Calculated properties

crystal, system, theory, remark, Gibbs energy of the reactant complex relative to the separated reactants (25 °C) [kJ/mol], "Gibbs energy of the first transition state relative to the separated reactants (B-O forms, 25 °C) [kJ/mol]", "Gibbs energy of the first intermediate relative to the separated reactants (adduct, 25 °C) [kJ/mol]", "Gibbs energy of the second intermediate relative to the separated reactants (adduct, 25 °C) [kJ/mol]", "Gibbs energy of the third transition state relative to the separated reactants (H transfer, 25 °C) [kJ/mol]", "Gibbs energy of the third intermediate relative to the separated reactants (adduct, 25 °C) [kJ/mol]"
the aqueous cleavage of the B-O bond of B(OH)2-OSi(OH)3 (a cluster model of borosilicate glass) by water, "6 further explicit waters, in pure water, associative path", ωB97M-V/C-PCM//B3LYP-D4, this method missed its lab check, 5.9, 32.6, 30.2, 39.4, 43.9, 43.9